Computed values

Task: estimate the r²SCAN+rVV10 result for lanthanum monoiodide [#166].
Answer: calculated density 6.66 g/cm³, decomposition energy (negative if stable) 81 meV atom⁻¹, cohesive energy Ec 4.05 eV atom⁻¹ and total density of states (TDOS) at EF 0.61 per eV per atom

Task: estimate the r²SCAN+rVV10 result for Rb2ZrAs2 [#122].
Answer: calculated density 4.02 g/cm³, decomposition energy (negative if stable) 90 meV atom⁻¹ and cohesive energy Ec 3.52 eV atom⁻¹

Task: estimate the r2SCAN result for YbPtGa2 [#63].
Answer: calculated density 11.50 g/cm³, decomposition energy (negative if stable) -12 meV atom⁻¹, cohesive energy Ec 4.26 eV atom⁻¹ and total density of states (TDOS) at EF 0.92 per eV per atom

Q: What does r²SCAN+rVV10 give for BaHf(BO3)2 [#148]?
A: The calculated density is 5.61 g/cm³, the decomposition energy (negative if stable) is -14 meV atom⁻¹ and the cohesive energy Ec is 7.11 eV atom⁻¹.

Task: estimate the r2SCAN result for Pb2WO5 [Cc].
Answer: calculated density 9.29 g/cm³ and cohesive energy Ec 5.34 eV atom⁻¹

Task: estimate the r2SCAN result for CuNi3O4 [#65].
Answer: calculated density 6.88 g/cm³ and cohesive energy Ec 4.68 eV atom⁻¹

Q: What does r2SCAN give for Ti5Sn3O [#193]?
A: The calculated density is 6.78 g/cm³, the decomposition energy (negative if stable) is 13 meV atom⁻¹, the cohesive energy Ec is 4.93 eV atom⁻¹ and the total density of states (TDOS) at EF is 0.61 per eV per atom.

Q: What does r2SCAN give for KAcZr2O6 [#8]?
A: The calculated density is 6.34 g/cm³ and the cohesive energy Ec is 6.76 eV atom⁻¹.

Q: What does r2SCAN give for RbNb(PO4)2 [#148]?
A: The calculated density is 3.28 g/cm³, the decomposition energy (negative if stable) is 6 meV atom⁻¹ and the cohesive energy Ec is 5.66 eV atom⁻¹.

Q: What does r²SCAN+rVV10 give for BaSn3 [#194]?
A: The calculated density is 6.50 g/cm³, the decomposition energy (negative if stable) is 4 meV atom⁻¹, the cohesive energy Ec is 3.70 eV atom⁻¹ and the total density of states (TDOS) at EF is 0.40 per eV per atom.

Q: What does r²SCAN+rVV10 give for AgGaSiTe4 [#82]?
A: The calculated density is 5.61 g/cm³ and the cohesive energy Ec is 3.18 eV atom⁻¹.

Task: estimate the r2SCAN result for ThMo2 [#227].
Answer: calculated density 11.36 g/cm³, decomposition energy (negative if stable) 168 meV atom⁻¹, cohesive energy Ec 5.57 eV atom⁻¹ and total density of states (TDOS) at EF 0.68 per eV per atom

Task: estimate the r2SCAN result for Mg2ZnIn [#225].
Answer: calculated density 4.72 g/cm³, decomposition energy (negative if stable) 84 meV atom⁻¹, cohesive energy Ec 1.88 eV atom⁻¹ and total density of states (TDOS) at EF 0.32 per eV per atom

Task: estimate the r2SCAN result for RbSbCl2F4 [#12].
Answer: calculated density 3.38 g/cm³, decomposition energy (negative if stable) 18 meV atom⁻¹ and cohesive energy Ec 3.45 eV atom⁻¹

Q: What does r²SCAN+D4 give for mercurous tungstate [#15]?
A: The calculated density is 9.53 g/cm³ and the decomposition energy (negative if stable) is -24 meV atom⁻¹.

Task: estimate the r²SCAN+rVV10 result for K2SbO2(PO4) [#62].
Answer: calculated density 3.62 g/cm³, decomposition energy (negative if stable) -10 meV atom⁻¹ and cohesive energy Ec 4.73 eV atom⁻¹
When it is measured, the density is 3.53 g/cm³ (orthorhombic, X-ray density from cell).